Calculations on the reaction PH3 → PH2* + H* (opening one of the surface's Si-Si bonds) on Si(100)-(2×1) with two Cl per dimer, one on each dimer atom (1.18 nm² supercell) with r2SCAN+rVV10 yield a newly formed P-Si bond length in the product of 2.27 Å and a newly formed H-Si bond length in the product of 1.50 Å.